{"compound": "calcium chromium hafnium oxide CaCr2HfO6", "space_group": "R3", "method": "r²SCAN+U", "energy above the convex hull [meV/atom]": 69, "ρ [g cm⁻³]": 6.27, "spin-orbit-corrected formation energy per atom [eV atom⁻¹]": -2.996}
{"compound": "vanadium iron silicide VFeSi", "space_group": "Amm2", "method": "DFT (r2SCAN)", "enthalpy of formation [eV atom⁻¹]": -0.43}
{"compound": "Sc2MnGa3 intermetallic", "space_group": "Fmmm", "method": "DFT (r2SCAN)", "plasma energy ħω_p [eV]": 2.28, "Fermi-surface rms average of v_F [×10⁵ m/s]": 2.75, "figure of merit ρ_0λ [×10⁻¹⁶ Ω m²]": 28.1, "smallest principal plasma frequency [eV]": 1.67, "maximum plasma frequency [eV]": 2.99, "product of bulk resistivity and mean free path (ρ_0λ) along the optimal axis [×10⁻¹⁶ Ω m²]": 17.8}
{"compound": "ZnNaSbS3", "space_group": "P2_1/m", "method": "r²SCAN+rVV10", "ΔE(VB1–VB2) [eV]": 0.04}
{"compound": "thorium cobalt arsenide ThCo2As2", "space_group": "P4/nmm", "method": "DFT (r2SCAN)", "rigidity modulus [GPa]": 80.7, "elastic modulus (E) [GPa]": 207, "Poisson's ratio (μ)": 0.28, "ρ [g cm⁻³]": 10.2, "bulk modulus −V(∂P/∂V) [GPa]": 158, "A^U": 0.10}
{"compound": "La2RuZn6 intermetallic", "space_group": "C2/m", "method": "DFT (r2SCAN)", "interband contribution to ε_2 at 3 eV": 13, "interband contribution to ε_2 at 5 eV": 7.6}
{"compound": "W7Mo4Cr intermetallic", "space_group": "P1", "method": "DFT (r2SCAN)", "size of the spin moment per tungsten atom with spin-orbit interaction included [Bohr magnetons]": 0.11, "size of the spin moment per chromium atom with spin-orbit interaction included [Bohr magnetons]": 1.64}
{"compound": "C4H6I2S3", "space_group": "P2_1/c", "method": "r²SCAN+rVV10", "C–H nearest-neighbor distance [angstrom]": 1.09, "C–S nearest-neighbor distance [angstrom]": 1.69, "S–I nearest-neighbor distance [angstrom]": 2.69, "minimum I–I interatomic distance [angstrom]": 2.88}
{"compound": "SmPaSe4", "space_group": "C2/m", "method": "r²SCAN+rVV10", "remark": "4f levels left out", "energy above the convex hull [meV/atom]": 47, "ρ [g cm⁻³]": 6.25}
{"compound": "Sr2ZnScO5", "space_group": "Cmc21", "method": "DFT (r2SCAN)", "on-site magnetic moment m_Zn [Bohr magnetons]": 0.08}
{"compound": "Pd6CuSb2", "space_group": "C2/m", "method": "DFT (r2SCAN)", "interband contribution to ε_2 at 0.5 eV": 74, "interband contribution to ε_2 at 0.75 eV": 45, "interband contribution to ε_2 at 1 eV": 31, "interband contribution to ε_2 at 1.25 eV": 22, "interband contribution to ε_2 at 1.5 eV": 17, "interband contribution to ε_2 at 2 eV": 12}
{"compound": "TbZnPO", "space_group": "R-3m", "method": "DFT (r2SCAN)", "m_e* (∥ ab) [m_e]": 0.71, "effective electron mass in the c direction [m_e]": 1.3}
{"compound": "HfZnAl intermetallic", "space_group": "P6_3/mmc", "method": "DFT (r2SCAN)", "DOS at the Fermi level (SOC included) [per eV per atom]": 0.32, "cohesive energy E_c including the spin-orbit interaction [eV atom⁻¹]": 4.11}
{"compound": "K2MgZrSe4", "space_group": "P2/m", "method": "r²SCAN+rVV10", "principal component of the electric field gradient at the magnesium site [×10²¹ V/m²]": 0.66, "η_Q(Mg)": 0.15, "unsigned quadrupole coupling constant (QCC) of Mg [MHz]": 3.20, "highest nuclear quadrupole resonance frequency of magnesium [MHz]": 0.955, "principal component of the electric field gradient at the zirconium site [×10²¹ V/m²]": -4.86, "η_Q(Zr)": 0.01}
{"compound": "BaCoNb2O8", "space_group": "P-1", "method": "r²SCAN+U", "average Bader volume of Ba [Å^3]": 26.1, "average Bader volume of Co [Å^3]": 6.6, "average Bader volume of Nb [Å^3]": 10.1, "average Bader volume of O [Å^3]": 15.3}
{"compound": "lithium magnesium neptunium sulfide Li3Mg2NpS6", "space_group": "C2/m", "system": "237Np nuclear gamma resonance (NGR) spectrum", "method": "DFT (r2SCAN)", "isomeric shift of Np referred to NpAl2 [mm/s]": -22}